Computed values

The etch reaction MnCl2(s) + 2 CH3SH(g) → Mn(SCH3)2(g) + 2 HCl(g) of bulk MnCl2 crystal (R-3m) was studied in RPBE//r2SCAN+rVV10 (remark: only r2SCAN+rVV10 has a lab check's verdict), where its net reaction energy per atom removed equals 2.22 eV.